First-principles data

pristine (110) facet of Nb, ordered monolayer of the carboxylic acid C9H18O2 (R-COOH → RCOO* + ½ H2, R = octyl), grafting density 5.21 molecules/nm², 2 per simulation cell by rev-vdW-DF2 (remark: this kind of calculation missed its lab check; such changes were mostly too negative; a carboxylate has bent over, and binds through its carbon too) → work function shift relative to the uncoated surface -1.18 eV
bare (0001) surface of α-Al₂O₃, ordered monolayer of the carboxylic acid C7H5F9O2 (R-COOH → RCOO* + H*, R = 1H,1H,2H,2H-perfluorohexyl, H* on a surface anion), grafting density 3.41 molecules/nm², 2 per simulation cell by optB88-vdW on rev-vdW-DF2 geometries (remark: this kind of calculation missed its lab check; such changes were mostly too negative) → work function shift relative to the uncoated surface, from the vacuum potential step in the absence of band bending 0.91 eV
bare tetragonal SrTiO3(001), SrO-ended, ordered monolayer of the carboxylic acid C5H10O2 (R-COOH → RCOO* + H*, R = butyl, H* on a surface anion), 3.3 molecules per nm², 1 per cell by rev-vdW-DF2 (remark: this kind of calculation missed its lab check; such changes were mostly too negative) → work function shift relative to the uncoated surface, from the vacuum potential step in the absence of band bending 1.51 eV
clean rutile SnO₂ (110) surface, ordered monolayer of the sulfonic acid C8H18O3S (R-SO3H → RSO3* + H*, R = octyl, H* on a surface anion), grafting density 3.11 molecules/nm², 2 per simulation cell by r2SCAN+rVV10 on rev-vdW-DF2 geometries (remark: this kind of calculation missed its lab check; sensitive to the slab's thickness; such changes were mostly too negative) → work function shift relative to the uncoated surface, from the vacuum potential step in the absence of band bending -1.31 eV
bare m-ZrO₂(1̄11) surface, ordered monolayer of the carboxylic acid C8H8O2 (R-COOH → RCOO* + H*, R = benzyl, H* on a surface anion), grafting density 4.51 molecules/nm², 2 per simulation cell by r2SCAN+rVV10 on rev-vdW-DF2 geometries (remark: this kind of calculation missed its lab check; such changes were mostly too negative) → work function shift relative to the uncoated surface, from the vacuum potential step in the absence of band bending -0.72 eV
pristine (111) facet of Al, ordered monolayer of the phosphonic acid C6H2F5O3P (R-PO(OH)2 → RPO3H* + ½ H2, R = pentafluorophenyl), grafting density 3.63 molecules/nm², 2 per simulation cell by BEEF-vdW on rev-vdW-DF2 geometries (remark: this kind of calculation missed its lab check; such changes were mostly too negative; a thicker slab binds a little more weakly) → work function shift relative to the uncoated surface -0.13 eV
bare MgO(100), ordered monolayer of the amine C6H7N (R-NH2 → RNH2*, R = phenyl), 3.79 molecules per nm², 2 per cell by r2SCAN+rVV10 on rev-vdW-DF2 geometries (remark: this kind of calculation missed its lab check; such changes were mostly too negative) → work function shift relative to the uncoated surface, from the vacuum potential step in the absence of band bending -0.54 eV
clean h-La₂O₃(0001) surface, ordered monolayer of C6H6O (R-OH → RO* + H*, R = phenyl, H* on a surface anion), grafting density 2.99 molecules/nm², 2 per simulation cell by rev-vdW-DF2 (remark: this kind of calculation missed its lab check; such changes were mostly too negative; includes a rearrangement of the surface) → work function shift relative to the uncoated surface, from the vacuum potential step in the absence of band bending -0.54 eV
pristine (111) facet of Ni, ordered monolayer of the carboxylic acid C9H18O2 (R-COOH → RCOO* + ½ H2, R = octyl), grafting density 4.81 molecules/nm², 1 per simulation cell by BEEF-vdW on rev-vdW-DF2 geometries (remark: this kind of calculation missed its lab check; such changes were mostly too negative) → work function shift relative to the uncoated surface -1.34 eV
clean rutile TiO₂ (110) surface, ordered monolayer of the amine C12H27N (R-NH2 → RNH2*, R = dodecyl), grafting density 2.61 molecules/nm², 1 per simulation cell by r2SCAN+rVV10 on rev-vdW-DF2 geometries (remark: this kind of calculation missed its lab check; sensitive to the slab's thickness; such changes were mostly too negative) → work function shift relative to the uncoated surface, from the vacuum potential step in the absence of band bending -1.90 eV
bare Au(111), ordered monolayer of the sulfonic acid C6H6O3S (R-SO3H → RSO3* + ½ H2, R = phenyl), 4.58 molecules per nm², 2 per cell by BEEF-vdW on rev-vdW-DF2 geometries (remark: this kind of calculation missed its lab check; such changes were mostly too negative; without the herringbone reconstruction) → work function shift relative to the uncoated surface -1.39 eV
bare RuAl(110), ordered monolayer of the thiol C12H10S (R-SH → RS* + ½ H2, R = biphenyl-4-yl), 3.19 molecules per nm², 2 per cell by r2SCAN+rVV10 on rev-vdW-DF2 geometries (remark: this kind of calculation missed its lab check; r2SCAN+rVV10's magnetism here may be an artefact; such changes were mostly too negative; a ring has leant over, and binds through its carbons) → work function shift relative to the uncoated surface -1.17 eV
uncoated NiAl(110) substrate, ordered monolayer of the thiol C11H24OS (R-SH → RS* + ½ H2, R = 11-hydroxyundecyl), grafting density 4.33 molecules/nm², 1 per simulation cell by BEEF-vdW on rev-vdW-DF2 geometries (remark: this kind of calculation missed its lab check; such changes were mostly too negative) → work function shift relative to the uncoated surface -1.01 eV
bare CoSi2(111), ending in a Si-Co-Si trilayer, ordered monolayer of the phosphonic acid C18H39O3P (R-PO(OH)2 → RPO3H* + ½ H2, R = octadecyl), grafting density 3.28 molecules/nm², 2 per simulation cell by r2SCAN+rVV10 on rev-vdW-DF2 geometries (remark: this kind of calculation missed its lab check; such changes were mostly too negative) → work function shift relative to the uncoated surface -1.33 eV
bare monoclinic HfO2(001), ordered monolayer of the carboxylic acid C13H23F3O2 (R-COOH → RCOO* + H*, R = 12,12,12-trifluorododecyl, H* on a surface anion), 3.79 molecules per nm², 1 per cell by r2SCAN+rVV10 on rev-vdW-DF2 geometries (remark: this kind of calculation missed its lab check; such changes were mostly too negative; the surface may rebuild to a lower form; includes a rearrangement of the surface) → work function shift relative to the uncoated surface, from the vacuum potential step in the absence of band bending -0.76 eV
pristine (110) facet of Cu, ordered monolayer of the thiol C6H6S (R-SH → RS* + ½ H2, R = phenyl), grafting density 3.72 molecules/nm², 1 per simulation cell by BEEF-vdW on rev-vdW-DF2 geometries (remark: this kind of calculation missed its lab check; without the metal adatoms that real thiolates bind; such changes were mostly too negative; a thicker slab binds a little more weakly) → work function shift relative to the uncoated surface -0.43 eV
pristine (0001) facet of Ru, ordered monolayer of the phosphonic acid C18H39O3P (R-PO(OH)2 → RPO3* + H2, R = octadecyl), grafting density 4.54 molecules/nm², 2 per simulation cell by BEEF-vdW on rev-vdW-DF2 geometries (remark: this kind of calculation missed its lab check; such changes were mostly too negative) → work function shift relative to the uncoated surface -0.97 eV
pristine (111) facet of Pt, ordered monolayer of the phosphonic acid C12H27O3P (R-PO(OH)2 → RPO3H* + ½ H2, R = dodecyl), grafting density 3.75 molecules/nm², 1 per simulation cell by BEEF-vdW on rev-vdW-DF2 geometries (remark: this kind of calculation missed its lab check; such changes were mostly too negative) → work function shift relative to the uncoated surface -1.62 eV
bare Rh(111), ordered monolayer of the sulfonic acid C18H38O3S (R-SO3H → RSO3* + ½ H2, R = octadecyl), 4.6 molecules per nm², 2 per cell by optB88-vdW on rev-vdW-DF2 geometries (remark: this kind of calculation missed its lab check; such changes were mostly too negative; noisy by about 0.05 eV) → work function shift relative to the uncoated surface -1.34 eV
pristine (0001) facet of Co, ordered monolayer of the carboxylic acid C7H5F9O2 (R-COOH → RCOO* + ½ H2, R = 1H,1H,2H,2H-perfluorohexyl), grafting density 2.72 molecules/nm², 1 per simulation cell by rev-vdW-DF2 (remark: this kind of calculation missed its lab check; such changes were mostly too negative) → work function shift relative to the uncoated surface -0.62 eV
uncoated TiC(100) substrate, ordered monolayer of the thiol C8H18S (R-SH → RS* + ½ H2, R = octyl), grafting density 3.57 molecules/nm², 1 per simulation cell by BEEF-vdW on rev-vdW-DF2 geometries (remark: this kind of calculation missed its lab check; such changes were mostly too negative) → work function shift relative to the uncoated surface -1.69 eV
β-Ga₂O₃, clean (010) surface, ordered monolayer of the alcohol C12H26O (R-OH → RO* + H*, R = dodecyl, H* on a surface anion), grafting density 1.46 molecules/nm², 1 per simulation cell by r2SCAN+rVV10 on rev-vdW-DF2 geometries (remark: this kind of calculation missed its lab check; such changes were mostly too negative; includes a rearrangement of the surface) → work function shift relative to the uncoated surface, from the vacuum potential step in the absence of band bending -0.10 eV
pristine (111) facet of Ag, ordered monolayer of the amine C8H19N (R-NH2 → RNH2*, R = octyl), grafting density 3.97 molecules/nm², 2 per simulation cell by optB88-vdW on rev-vdW-DF2 geometries (remark: this kind of calculation missed its lab check; such changes were mostly too negative; noisy by about 0.05 eV; not every molecule is bonded to the surface) → work function shift relative to the uncoated surface -1.70 eV
uncoated AlN(101̄0) substrate, ordered monolayer of the carboxylic acid C7H5F9O2 (R-COOH → RCOO* + H*, R = 1H,1H,2H,2H-perfluorohexyl, H* on a surface anion), grafting density 2.16 molecules/nm², 1 per simulation cell by optB88-vdW on rev-vdW-DF2 geometries (remark: this kind of calculation missed its lab check; such changes were mostly too negative) → work function shift relative to the uncoated surface, from the vacuum potential step in the absence of band bending -0.22 eV
pristine (111) facet of Ir, ordered monolayer of the amine C6H7N (R-NH2 → RNH2*, R = phenyl), grafting density 4.49 molecules/nm², 2 per simulation cell by rev-vdW-DF2 (remark: this kind of calculation missed its lab check; such changes were mostly too negative; not every molecule is bonded to the surface) → work function shift relative to the uncoated surface -2.05 eV